First-principles data

Compound & Space group & Method & n(Ag 4d) per atom summed over filled states & Band center ε_4d − E$_{F}$ of occupied Ag states [eV] & n(Zn 3d) per atom summed over filled states & Band center ε_3d − E$_{F}$ of occupied Zn states [eV] & n(Al 3p) per atom summed over filled states & Band center ε_3p − E$_{F}$ of occupied Al states [eV] \\
\hline
Ag$_{3}$ZnAl$_{2}$ & Pmmn & r²SCAN & 9.8 & -5.60 & 10 & -7.85 & 2.7 & -3.97 \\